Formula  System  Method  Remark  Work function shift relative to the uncoated surface [eV]
clean Co(0001)  ordered monolayer of the amine C10H6F17N (R-NH2 → RNH2*, R = 1H,1H,2H,2H-perfluorodecyl), coverage 3.17 molecules nm⁻², 1 per surface cell  BEEF-vdW on rev-vdW-DF2 geometries  this kind of calculation missed its lab check; such changes were mostly too negative  -1.23